First-principles data

In3AlGaP5 (Cm), (010) surface, 6.0 Å film by HSE06@PBE => ionization potential (IP) 5.77 eV
Ga4TeSe3 (Cm, monoclinic), ultrathin sheet, 1 layer by r2SCAN+D3(BJ) (remark: doubtful) => ionization potential (IP) 5.89 eV
GeSiO4 (P-421m), (100) surface, 8.6 Å film by DFT-PBEsol => ionization potential (IP) 8.45 eV
In2PSb, film with its surfaces parallel to the (11-20) planes, about 9 Å thick ({110} on the underlying cubic axes), with As for the outermost Sb by DFT-HSE06 => ionization potential (IP) 5.34 eV
InGa2Al3Sb6 (C2, monoclinic), (100)-oriented surface, 20.0 Å film by DFT (LDA) => ionization potential (IP) 4.82 eV
SnGeO4 (P-421m), (100) surface, 6.9 Å film by HSE06@PBE => ionization potential (IP) 9.29 eV
cubic CdF2, (111)-oriented surface, 9.5 Å film by HSE06@PBE => ionization potential (IP) 9.97 eV [measured: CdF2 (Fm-3m): ionisation energy = 11.7 eV (photoemission threshold, Ar-sputtered and annealed surface, UPS)]
WMoS4 (C2/m, monoclinic), ultrathin sheet, 2 layers by DFT-PBE => ionization potential (IP) 5.40 eV
SnSSe, sheet by DFT-r2SCAN (remark: doubtful) => ionization potential (IP) 6.41 eV
LiGaS2 (P-3m1), (10-10) surface, 18.3 Å film by rSCAN => ionization potential (IP) 6.67 eV
SnSi3 (R3m, rhombohedral), (11-20)-oriented surface, 6.0 Å film, hydrogen-capped by DFT-PBEsol => ionization potential (IP) 4.79 eV
B1 PbTe, (001)-oriented surface, 19.3 Å film by DFT-PBE => ionization potential (IP) 4.54 eV [measured: PbTe (Fm-3m): ionisation energy = 4.9 eV (photoemission threshold)]
Si-III, (001)-oriented surface, 6.7 Å film, hydrogen-capped by DFT-r2SCAN => ionization potential (IP) 4.54 eV
SnO (Pmn2_1, orthorhombic), ultrathin sheet, 3 layers by PBE+D3(BJ) => ionization potential (IP) 4.96 eV [measured: SnO (P4/nmm): ionisation energy = 4.65 eV (film, p-type, measured in air, photoelectron spectroscopy in air)]
LiSn2As2, film with its surfaces parallel to the (11-20) planes, about 8 Å thick, with Zn for the outermost Sn by HSE03 (remark: doubtful: the step to a band edge, which was taken from another method's bands, may not hold here) => ionization potential (IP) 4.80 eV
MgSnN2 (P3m1, trigonal), (11-20)-oriented surface, 5.1 Å film by LAK => ionization potential (IP) 5.35 eV